r2SCAN gives Ir$_2$CrGe [I4/mmm] a largest spin moment within a sphere of 2.67 μB.
r²SCAN shifted to the HSE06 gap gives Ba$_2$AgTeO$_6$ [I4/m] a refractive index at long wavelengths of 2.47, an electronic permittivity of 6.10, a refractive index at 589 nm of 2.53, a birefringence at long wavelengths of 0.483, a birefringence at 589 nm of 0.458 and an onset of direct absorption at 1 per μm of 1.61 eV.
r²SCAN+rVV10 gives Sn2Se3 [Pnma] an elastic constant (C11) of 31.6 GPa, an elastic constant (C12) of 24.7 GPa, an elastic constant (C13) of 18.4 GPa, an elastic constant (C22) of 82.4 GPa, an elastic constant (C23) of 21.7 GPa and an elastic constant (C33) of 33.5 GPa.
r2SCAN gives ordered Hf$_{0.5}$Zr$_{0.5}$Nb$_2$ [F$\bar{4}$3m] a mean Bader charge (Hf) of 1.03 e, a mean Bader charge (Zr) of 1.15 e and a mean Bader charge (Nb) of -0.55 e.
r2SCAN gives Rh3IrZn [C2/m] a formation energy of -0.1 eV/atom.
r2SCAN gives MgHf [P$\bar{3}$m1] an absorption of a small sphere in water (400 to 700 nm) of 14 μm²/μm³ and an absorption of a small sphere in water (700 to 1350 nm) of 4.4 μm²/μm³.
r2SCAN gives Sn2P3O10 [P21/m] a nearest neighbours (P–O) of 1.50 Å and a nearest neighbours (Sn–O) of 2.08 Å.
HSE06 predicts that Mn2FeTa6O18 [C2/m] has a sizes of the largest moments within atomic spheres (Mn) of 4.22 μB and a sizes of the largest moments within atomic spheres (Fe) of 3.49 μB.
r²SCAN + SOC gives Li$_2$Ca$_3$Br$_8$ [Cmce] a valence spin splitting of 0.00 meV, a valence spin splitting coefficient α of 0.00 eV Å, a conduction spin splitting of 0.00 meV and a conduction spin splitting coefficient α of 0.00 eV Å.
r2SCAN gives Ag3CuS2 [P1] a shear modulus of 8.2 GPa, a Young's modulus of 23.0 GPa, a Poisson ratio of 0.40, a density of 5.98 g/cm³, a hydrostatic bulk modulus of 20.5 GPa and a universal anisotropy index of 6.8. In experiments on Ag3CuS2 (jalpaite, I41/amd), the density is 6.76 g/cm³.
r2SCAN gives MgHfNi$_2$Bi$_2$ [I$\bar{4}$2d] a calculated least direct gap of 0.23 eV and a calculated band gap with spin-orbit coupling of 0.21 eV.
HSE06 gives Cs$_4$Sc$_6$CCl$_{13}$ [I4$_1$/amd] a sizes of the largest moments within atomic spheres (Sc) of 0.12 μB.
r2SCAN gives BaRuVO6 [P312] an electron density of states mass of 6.3 m_e, an effective density of conduction states at 300 K of 4e+20 per cm³, a distance to the next conduction band of its spin of 0.03 eV, a hole mass of 4.7 m_e, a hole density of states mass of 13 m_e and an effective density of valence states at 300 K of 1.2e+21 per cm³.
r2SCAN gives V$_2$W$_3$Cr$_2$ [R$\bar{3}$m] an interband ε2 (3 eV) of 21 and an interband ε2 (5 eV) of 18.
r²SCAN+U predicts that MgMnO(AsO$_4$) [P2$_1$2$_1$2$_1$] has a calculated band gap of 1.4 eV.
GW (G0W0 from r²SCAN) predicts that TlNdSe$_2$ [R$\bar{3}$m] (remark: 4f levels left out) has a calculated least direct gap of 3.19 eV, a quasiparticle weight at valence top of 0.79, a quasiparticle weight at conduction bottom of 0.79, a calculated band gap with spin-orbit coupling of 2.24 eV and a calculated least direct gap with spin-orbit coupling of 3.03 eV.
r²SCAN+rVV10 predicts that AuClF$_2$ [Pnna] has a hole mass (along c) of 2.4 m_e, a hole mass (along b) of 3.2 m_e and a hole mass (along a) of 5.2 m_e.
r2SCAN predicts that Pu$_3$PO$_3$ [R$\bar{3}$] has a states at Fermi level with spin-orbit coupling of 1.01 per eV per atom.
r2SCAN gives ZnV$_2$S$_4$ [Ima2] a bulk modulus of 94 GPa.
r²SCAN+rVV10 predicts that C10H8Cl2MnN2 [Pban] has a mean spins with what they induce (Mn) of 5 μB.
r2SCAN predicts that Y$_2$Ni$_2$Si [C2/c] has a nearest neighbours (Ni–Si) of 2.41 Å and a nearest neighbours (Y–Ni) of 2.84 Å.
r²SCAN shifted to the HSE06 gap predicts that BaSrCu$_2$O$_4$ [P4/mmm] has a refractive index at 589 nm (across c) of 3.73 and a refractive index at 589 nm (along c) of 2.04.
r2SCAN predicts that Gd$_6$UO$_{12}$ [R$\bar{3}$] has an electrons per atom (filled shells, U 5f) of 2.4, a band centre from the valence band top (filled shells, U 5f) of -2.08 eV, an electrons per atom (filled shells, O 2p) of 4.8 and a band centre from the valence band top (filled shells, O 2p) of -1.90 eV.
r²SCAN+rVV10 predicts that U$_2$VSe$_6$ [C2/m] has a site moments (U) of 1.74 μB and a site moments (V) of 1.74 μB.